DFT results

Hf1 Si4 Ta1 [Pmma], (100) surface plane, 5.4 Å thin film by PET-OMat-S (machine-learned potential) → surface energy per unit area 1.56 J/m2
Al2 Cd1 Hf1 O6 [P3̄m1], (112̄0) surface plane, 3.4 Å thin film by GGA-PBE → surface energy per unit area 0.41 J/m2
S2 Sn1 [Fd3̄m], (001) surface plane, 7.8 Å thin film by PET-OMat-S+D3(BJ) (machine-learned potential) → surface energy per unit area 0.52 J/m2
Al2 Pd1 [Fm3̄m], (111) surface plane, 17.2 Å thin film by EAM (force field) → surface energy per unit area 0.90 J/m2
cotunnite-type BaCl₂, (001) surface plane, 9.4 Å thin film by r²SCAN (remark: doubtful: it includes the strain energy of another functional's geometry) → surface energy per unit area 0.31 J/m2
Al1 N2 Sc1 [P4/mmm], (110) surface plane, 8.6 Å thin film by r²SCAN → surface energy per unit area 1.12 J/m2
Ge1 Si1 W1 [Cmcm], (100) surface plane, 9.2 Å thin film by WC (remark: doubtful: it includes the strain energy of another functional's geometry) → surface energy per unit area 2.12 J/m2
rocksalt BaO, (110) surface plane, 9.8 Å thin film by AM05 → surface energy per unit area 0.95 J/m2
Ge1 Pt2 Si1 Ti2 [R3m], (112̄0) surface plane, 8.3 Å thin film by GGA-PBE (remark: doubtful: it includes the strain energy of another functional's geometry) → surface energy per unit area 2.05 J/m2
alpha-cristobalite SiO2 [P43212], (100) surface, 5.0 Å film by non-SCC DFTB (tight binding) → surface energy per unit area 0.88 J/m2 [expt.: SiO2 (amorphous): mean surface energy = 0.259 J/m² (296 K, surface in air, HF solution calorimetry)]
ZrTiN2 [P-6m2], (11-20) surface, 4.6 Å film by r²SCAN → surface energy per unit area 2.58 J/m2
In1 O4 Sc1 Zn1 [R3m], (112̄0) surface plane, 3.4 Å thin film by MACE-MPA-0 (machine-learned potential) → surface energy per unit area 0.78 J/m2
C2 Si1 Ti1 [P3m1], (112̄0) surface plane, 6.5 Å thin film by r²SCAN (remark: doubtful: it includes the strain energy of another functional's geometry) → surface energy per unit area 2.06 J/m2
CoNiAl2 [Pmma], (100) surface, 6.1 Å film by PET-OMat-S (machine-learned potential) → surface energy per unit area 1.71 J/m2
ZrOs2 [P63/mmc], (10-10) surface, 13.4 Å film by PET-OMat-S (machine-learned potential) → surface energy per unit area 2.49 J/m2
Ag2In [R3m], (11-20) surface, 4.5 Å film by DFT-LDA → surface energy per unit area 0.99 J/m2
VSiC2 [P3m1], (11-20) surface, 4.7 Å film by MACE-MPA-0 (machine-learned potential) → surface energy per unit area 2.05 J/m2
L10 FePd, (110) surface plane, 11.5 Å thin film by GGA-PBE → surface energy per unit area 1.79 J/m2
S3 Te2 Zn5 [C2], (100) surface plane, 13.4 Å thin film by SevenNet-0 (machine-learned potential) → surface energy per unit area 0.51 J/m2
hexagonal Na3Bi [P63/mmc], (0001) surface, 14.4 Å film by MACE-MPA-0 (machine-learned potential) → surface energy per unit area 0.21 J/m2
Hf2 In2 O7 [C2/m], (010) surface plane, 4.5 Å thin film by GGA-PBEsol → surface energy per unit area 0.96 J/m2
InGaAsP [Pmc21], (010) surface, 21.5 Å film by AM05 (remark: doubtful: it includes the strain energy of another functional's geometry) → surface energy per unit area 0.53 J/m2
Al1 As1 P1 Tl1 [Pm], (010) surface plane, 10.4 Å thin film by PET-OMat-S (machine-learned potential) → surface energy per unit area 0.42 J/m2
Ni1 Si2 Zr1 [Pmn2₁], (100) surface plane, 7.7 Å thin film by DFT-LDA → surface energy per unit area 1.72 J/m2